Computed values

Within r²SCAN with HSE06 band edges, vanadium incorporated on the Mg sublattice in sellaite (magnesium fluoride) (dopant-favourable growth limit, (Δμ_V, Δμ_Mg) = (0, -2.34) eV with respect to the elements) (remark: not checked against measurements) is found to have a defect formation energy at the valence band maximum (q = +1) of -5.01 eV, a defect formation energy at the valence band maximum (q = 0) of -0.05 eV and an E_form (E_F at midgap) of -0.28 eV.
Zn/Mo co-substituted Pca2₁ ZrO2 (Zn on 6.25% of cation sites, Mo on 6.25% of cation sites) (zero external stress, single Zr28Zn2Mo2O64 SQS cell, concerted ferroelectric switching via tetragonal geometry) was studied in r²SCAN+rVV10 (remark: not checked against measurements; probably an upper bound; the tetragonal structure is distorted), where its ferroelectric switching energy barrier equals 16.9 meV per formula unit.
Within RPBE ΔSCF on r²SCAN+rVV10 geometries, a C atom (bonded to 3 H and N; one of 6 alike) of intact adsorbed HfCp(NMe2)3 on adsorbate-free Ta(110) (at a coverage of 0.81/nm²) (remark: not checked against measurements; partly dissociated, with a bond stretched by over 18%) is found to have a ΔBE(C 1s) vs. C bonded to 3 H and N in HfCp(NMe2)3(g) (adsorbate-free surface work function added) of -0.33 eV.
Within r²SCAN, the (010) surface plane of hafnium oxide [Pca21] (polar orthorhombic structure, axes b < c < a, 20.1 Å slab, with a stepped cut in a cell of 5.24 × 10.10 Å, for the outermost O atom) is found to have a q_Bader of -1.20 e and a shortest O-Hf interatomic distance of 1.932 Å.
A Ga atom (bonded to 4 O; to 5 O without the defect; 2.31 Å from the defect) at an O vacancy holding one H (charge +1; as H on metal; the missing O was bonded to 2 Ga and 2 Zn; nearest metals Zn at 1.7 Å, Ga at 1.9 Å, Ga at 2.3 Å, Zn at 2.4 Å and Ga at 3.4 Å) in amorphous In-Ga-Zn oxide (In:Ga:Zn = 1:3:2) was studied in HSE06 on r²SCAN geometries (remark: such values missed their lab check; a learned potential made the glass), where its ⁷¹Ga quadrupolar coupling constant C_Q equals 18.1 MHz.
the gas-phase dissociative ionization e⁻ + GaCl(NEt2) → GaCl⁺ + NEt2 + 2 e⁻ was studied in CCSD(T)//ωB97X-D3(BJ) (remark: not checked against measurements), where its thermochemical threshold E_th(0 K) equals 10.84 eV.
Within GGA-PBEsol, the band of the bend of OH bonded to Si (mixed with the Si-O stretch of OH bonded to Si; motion of the slab's own bonds; the 3rd highest in wavenumber of 3 such; 2 modes per cell) at the reacting site before the step Zr-O-H* + HfCl4 → Zr-O-HfCl3* + HCl (earlier: ZrCl4 binds at O-H and loses Cl as HCl, then H2O replaces the grafted group's Cl with OH, releasing HCl (three times)) on α-cristobalite SiO2(101) with 4.9 single silanols per nm² (1.6 nm² cell) (remark: such values missed their lab check in r2SCAN+rVV10) is found to have an intensity-weighted band centre (harmonic) of 879 cm⁻¹.
Within transition-state theory on RPBE with r²SCAN+rVV10's prefactor, a single Ta atom adsorbed on Cu(111) at a biaxial strain of −1.5% (remark: not checked against measurements; only a scale, as the barrier is under 3 kT) is found to have a jump rate per path along the easiest diffusion direction at 25 °C of 3.8e+11 s⁻¹, a jump rate per path along the easiest diffusion direction at 100 °C of 5.1e+11 s⁻¹, a jump rate per path along the easiest diffusion direction at 250 °C of 7.1e+11 s⁻¹ and a jump rate per path along the easiest diffusion direction at 400 °C of 8.5e+11 s⁻¹.
the product complex of the gas-phase ligand exchange YCp3 + AlCl3 → YCp2Cl + AlCpCl2 (S = 0) was studied in ωB97X-D3(BJ), where its distance between the Al and C atoms that become bonded in the reaction equals 2.23 Å and its aluminum-carbon bond order from Mayer analysis for the bond that the reaction forms equals 2.21.
α-In2Se3-type monolayer In2Se2Te (Se-In-Se-In-Te, bottom to top) (reversed state with the fourfold cation uppermost, in-plane lattice held at the polar value, polar state having the fourfold cation beneath) was studied in r²SCAN+rVV10 (remark: not checked against measurements), where its calculated band gap equals 1.76 eV.
the reaction Al(Me-amd)(CH3)2* → Al(Me-amd)(CH3)* + CH3* on Al-terminated NiAl(100) (Me-amd: N,N'-dimethylacetamidinate) was studied in harmonic transition-state theory on RPBE//rev-vdW-DF2 (remark: close to its periodic image, so may depend on the cell's size), where its log10 of the forward rate coefficient in s⁻¹ at 200 °C equals 7.8, its log10 of the forward rate coefficient in s⁻¹ at 300 °C equals 8.7, its log10 of the forward rate coefficient in s⁻¹ at 400 °C equals 9.4, its log10(k_rev/s⁻¹) at 300 °C, per site at unit coverages equals 0.8 and its log₁₀ of the surface reaction probability per collision from the gas phase at 300 °C equals -4.4.
Within PBEsol (partly with r²SCAN force constants) + T-matrix and Boltzmann transport, interstitial Au in zinc-blende GaAs [F-43m] (charge +1, no free-carrier scattering, 1e20 defects/cm³, 300 K, relaxation-time approximation) (remark: the same calculation in r2SCAN missed its lab check on dopants that give free carriers; the defect's scattering is probably a little low; rough, as an atom is too loosely held to be harmonic) is found to have a frequency below which phonons carry 50% of the heat of 1.8 THz and a phonon mean-free-path threshold below which 50% of heat conduction occurs of 63 nm.